Simulation summary

vapor-phase oxidative addition (OA) step PtCl2(CO)2 + H2S → PtH(SH)Cl2(CO)2; ωB97X-D3(BJ); q_Hirshfeld(Pt) in the first reactant 0.33 e; separation between the S and H atoms of the second reactant's reacting bond 1.34 Å; S-H Mayer BO (reacting bond, reactant 2) 0.99; q(S) (Hirshfeld, second reactant) -0.13 e